1. reaction Ru(acac)(CO)* → Ru(acac)* + CO* on Ru(0001), acac: acetylacetonate: RPBE//rev-vdW-DF2 forward barrier E_a,fwd, referenced to the adsorbed reactant 0.83 eV
2. the reaction MoH(CO)2* → MoH(CO)* + CO* on Mo(110): optB88-vdW//rev-vdW-DF2 (remark: the same calculation in rev-vdW-DF2 missed its lab check) forward barrier E_a,fwd, referenced to the adsorbed reactant 0.45 eV
3. cyclo[CCH(O)CHCHCHCH]* + * → cyclo[CCCH(O)CHCHCH]* + H* over Rh(211): r2SCAN+rVV10//rev-vdW-DF2 (remark: the same calculation in rev-vdW-DF2 missed its lab check; the slab's lower magnetic state isn't used) forward barrier E_a,fwd, referenced to the adsorbed reactant 0.62 eV
4. dissociation of adsorbed CH3OH into adsorbed CH2OH and H on the Al/Ni-terminated NiAl(110) surface: RPBE//rev-vdW-DF2 forward barrier E_a,fwd, referenced to the adsorbed reactant 1.61 eV, transition-state energy referenced to the vapour-phase reactant 1.41 eV
5. the reaction Al(CH2CHCH2)(CH3)2* → Al(CH3)2* + CH2CHCH2* on Al/Ir-terminated IrAl(110): RPBE//rev-vdW-DF2 forward barrier E_a,fwd, referenced to the adsorbed reactant 0.51 eV, transition-state energy referenced to the vapour-phase reactant -0.80 eV
6. dissociation step *Ti(NH3)F3 → *TiF3 + *NH3 on the (100) facet of TiN terminated by both N and Ti: rev-vdW-DF2 (remark: this method missed its lab check) forward barrier E_a,fwd, referenced to the adsorbed reactant 0.87 eV
7. the reaction WO2Br* → WOBr* + O* on W(110): r2SCAN+rVV10//rev-vdW-DF2 (remark: the same calculation in rev-vdW-DF2 missed its lab check) forward barrier E_a,fwd, referenced to the adsorbed reactant 0.13 eV
8. dissociation step *AlH(CH3) → *AlH + *CH3 on the (110) facet of RhAl terminated by both Al and Rh: RPBE//rev-vdW-DF2 (remark: a bond is so stretched that an adsorbate may be little more than its pieces; the barrier may be far too high, as the path may not begin at the reactant's lowest pose) forward barrier E_a,fwd, referenced to the adsorbed reactant 1.55 eV
9. Si3H8* → SiH3SiH2SiH2* + H* on O-precovered, Si-terminated tetragonal MoSi2(112) (12.1 O/nm²), 1.24 nm² cell: optB88-vdW//rev-vdW-DF2 (remark: the same calculation in rev-vdW-DF2 missed its lab check on clean surfaces' barriers; the surface itself rearranges; the layer has a lower arrangement that the search missed; may include a further rebuilding of the surface; the saddle is mainly another motion than the bond's breaking) forward barrier E_a,fwd, referenced to the adsorbed reactant 0.91 eV, E_TS − E(separately adsorbed products) 1.03 eV
10. MoO2(NH2)Cl* → MoO2(NH)Cl* + H* on the Mo/N-terminated β-Mo2N(001) surface: rev-vdW-DF2 (remark: this method missed its lab check) forward barrier E_a,fwd, referenced to the adsorbed reactant 1.55 eV
11. Zn(C2H5)Cl(ads) → Zn(C2H5)(ads) + Cl(ads) on the Ir(111) surface: rev-vdW-DF2 (remark: this method missed its lab check; a bond is so stretched that an adsorbate may be little more than its pieces) forward barrier E_a,fwd, referenced to the adsorbed reactant 0.04 eV
12. the reaction Nb(CH3O)3* → Nb(CH3O)2* + CH3O* on Si-terminated NbSi2(10-12): RPBE//rev-vdW-DF2 (remark: the surface itself rearranges) forward barrier E_a,fwd, referenced to the adsorbed reactant 0.34 eV
13. Al(CH3)2Cl_ad → Al(CH3)Cl_ad + CH3_ad on CuAl2(001) (θ phase, Al-terminated, 6.8 preadsorbed CH3/nm²), 1.46 nm² cell: rev-vdW-DF2 (remark: this method missed its lab check on clean surfaces' barriers; the surface itself rearranges; the layer rearranges into a higher form than its reference, and a lower one may exist) forward barrier E_a,fwd, referenced to the adsorbed reactant 1.22 eV, transition-state energy referenced to the vapour-phase reactant 0.67 eV
14. I transfer from adsorbed SiH2I to the Ni/Si-terminated NiSi(010) surface (unit cell with b < a < c) to give SiH2* and I*: rev-vdW-DF2 (remark: this method missed its lab check) forward barrier E_a,fwd, referenced to the adsorbed reactant 0.20 eV
15. reaction AlH(Cp)* → Al(Cp)* + H* on Al/Co-terminated CoAl(110): optB88-vdW//rev-vdW-DF2 (remark: the same calculation in rev-vdW-DF2 missed its lab check) forward barrier E_a,fwd, referenced to the adsorbed reactant 0.01 eV
16. surface reaction Ta(NH2)Cl2* → TaCl2* + NH2* on the N termination of ε-phase TaN(10-11): rev-vdW-DF2 (remark: this method missed its lab check) forward barrier E_a,fwd, referenced to the adsorbed reactant 0.70 eV
17. cyclo[CH(SiCl3)CHCHCHCH]* → Cp(ads) + SiCl3* on the Co/Si-terminated (110) surface of CoSi2: rev-vdW-DF2 (remark: this method missed its lab check) forward barrier E_a,fwd, referenced to the adsorbed reactant 1.66 eV, transition-state energy referenced to the vapour-phase reactant 0.10 eV
18. SiH3SiH2* → SiH3* + SiH2* on Si-terminated NiSi2(111): rev-vdW-DF2 (remark: this method missed its lab check) forward barrier E_a,fwd, referenced to the adsorbed reactant 0.66 eV
19. elementary step SiCl3N(C(CH3)(NCH3))(CH3)* → SiCl3* + Me-amd* over Si-terminated RhSi(011) (structure type MnP, b < a < c setting), Me-amd: N,N'-dimethylacetamidinate: r2SCAN+rVV10//rev-vdW-DF2 (remark: the same calculation in rev-vdW-DF2 missed its lab check; a lower, chelated state may have been missed; a lower path, on which other bonds change too, may exist; only an estimate, as no saddle converged) forward barrier E_a,fwd, referenced to the adsorbed reactant 1.61 eV
20. SiBrCH3* dissociation into SiCH3* and Br* on the Si-terminated C49-TiSi2(021) surface (a < c < b): r2SCAN+rVV10//rev-vdW-DF2 (remark: the same calculation in rev-vdW-DF2 missed its lab check; the saddle is mainly another motion than the bond's breaking) forward barrier E_a,fwd, referenced to the adsorbed reactant 0.47 eV
21. splitting of chemisorbed CH2 into adsorbed CH and a hydrogen adatom on Al-terminated Al3Ta(110): RPBE//rev-vdW-DF2 forward barrier E_a,fwd, referenced to the adsorbed reactant 1.09 eV
22. SiClI2* -> SiI2* + Cl* on δ-Ni2Si(100) with Ni termination, in the b < a < c setting: r2SCAN+rVV10//rev-vdW-DF2 (remark: the same calculation in rev-vdW-DF2 missed its lab check; a bond is so stretched that an adsorbate may be little more than its pieces; the barrier may be far too high, as the path may not begin at the reactant's lowest pose) forward barrier E_a,fwd, referenced to the adsorbed reactant 0.63 eV
23. the reaction cyclo[C(CH3)(SiI)CHCHCHCH]* → cyclo[C(CH3)(Si)CHCHCHCH]* + I* on Si-terminated PtSi(011) (axes b < a < c): rev-vdW-DF2 (remark: this method missed its lab check; the saddle has no imaginary mode on a rigid slab) forward barrier E_a,fwd, referenced to the adsorbed reactant 0.05 eV
24. the reaction AlHI2* → AlHI* + I* on Al-terminated γ-TiAl(110): optB88-vdW//rev-vdW-DF2 (remark: the same calculation in rev-vdW-DF2 missed its lab check) forward barrier E_a,fwd, referenced to the adsorbed reactant 0.21 eV, transition-state energy referenced to the vapour-phase reactant -2.04 eV
25. reaction Ti(Cp)* → Ti(cyclo[CCHCHCHCH])* + H* on Si-terminated TiSi(210) (axes b < c < a): RPBE//rev-vdW-DF2 (remark: the barrier may be too low, as DFT didn't follow the whole path) forward barrier E_a,fwd, referenced to the adsorbed reactant 1.11 eV
26. the reaction SiCl2F* → SiCl2* + F* on Si-terminated Mo5Si3(110): r2SCAN+rVV10//rev-vdW-DF2 (remark: the same calculation in rev-vdW-DF2 missed its lab check) forward barrier E_a,fwd, referenced to the adsorbed reactant 0.60 eV
27. reaction Al(iPr-amd)(CH3)* → Al(iPr-amd)* + CH3* on Cu(111), iPr-amd: N,N'-diisopropylacetamidinate: RPBE//rev-vdW-DF2 forward barrier E_a,fwd, referenced to the adsorbed reactant 0.58 eV
28. CH2C(C)O(ads) → CH2CO(ads) + C(ads) on Pt(111): rev-vdW-DF2 (remark: this method missed its lab check) forward barrier E_a,fwd, referenced to the adsorbed reactant 0.68 eV
29. PO* dissociation to O* and P* on the Al-terminated Al3Ti(110) surface: rev-vdW-DF2 (remark: this method missed its lab check; the saddle is mainly another motion than the bond's breaking) forward barrier E_a,fwd, referenced to the adsorbed reactant 0.14 eV
30. BHCl(ads) → BH(ads) + Cl(ads) on the Co(0001) surface: RPBE//rev-vdW-DF2 forward barrier E_a,fwd, referenced to the adsorbed reactant 0.64 eV